DFT results

According to DFT-LDA, the (110) MoSi2-type Hf$_2$Cu surface (I4/mmm, #139) (6.6 Å film) has a density of states within about 0.2 eV of the Fermi level of 1.280 states/eV per atom. According to r2SCAN+D3(BJ), rhombohedral TaSTe (R3m, #160) has a density of states within about 0.2 eV of the Fermi level of 0.851 states/eV per atom and a mean Fermi velocity of 2.448 10⁵ m/s.